DFT results

At the HSE06 ΔSCF on r2SCAN+rVV10 geometries level, an S atom (in C2H7NSSb; bonded to H and Sb) of the adsorbed product of the step O-Sb(NMe2)2* + H2S → O-Sb(NMe2)(SH)* + HNMe2 (earlier: Sb(NMe2)3 binds at O-H and loses NMe2 as HNMe2) on α-cristobalite SiO2(101) with 4.9 single silanols per nm² (coverage 0.61 per nm²) (remark: not checked against measurements; the product may have lower forms; less sure, as electrons probably drifted into a level that the hole pulls down) shows a S 2p3/2 binding energy shift relative to S bonded to 2 H in gas-phase H2S of -1.70 eV. According to PBE0-D3(BJ)//ωB97X-D3(BJ), the gas-phase RhCl(CO)2···GeH4 adduct formed prior to ligand exchange to RhH(CO)2 and GeH3Cl (spin multiplicity 1) (remark: not checked against measurements) has a ΔH_298 with respect to the isolated reactants of -73.1 kJ mol⁻¹. At the HISS level, the (Ti(Al)–H(i)) defect complex in AlN (spin magnetic moments of 0 and 1 μB in charge states +2 and +1, respectively, metastable in charge state +2) (remark: one charge is never the lowest (negative U); the pair isn't bound at some charges; such values missed their lab check) shows an emission bandwidth at 0 K for electron capture by a center of charge +2 of 0.66 eV and a 0 K emission peak width (FWHM) for capture of a VBM hole by the +1 charge state of 0.63 eV. At the hybrid DFT (HSE06) level, Mg on Hf's site next to Sn on Hf's site in monoclinic HfO2 [P21/c] (charge -1, spin 1/2, about C1 symmetry, nucleus: O with 2 Hf at 1.97 to 2.06 Å and 1 Mg at 2.01 Å, 2.77 Å from the atom with the most spin) (remark: this charge is never the stable one) shows a ¹⁷O isotropic hyperfine coupling constant of -4.15 MHz, a ¹⁷O dipolar hyperfine coupling T (A∥ = a_iso + 2T) of -3.40 MHz, an eQV_zz/h at the ¹⁷O nucleus of 0.79 MHz, an asymmetry of the EFG tensor of 0.53, a Voronoi atomic spin population ρ of 0.018 electrons and a local s-channel spin population (PAW-sphere projection) of 0.001 electrons.